According to r2SCAN with semicore states, an O atom (bonded to 1 In and 3 Zn at 1.98 to 2.14 Å) in low-density amorphous structure of InGaZnO₄ at 4.75 grams per cubic centimetre (sample 8, generated by quenching, no defect introduced) (remark: such values missed their lab check; a learned potential made the glass) has a quadrupole coupling C_Q of ¹⁷O of 3.27 MHz.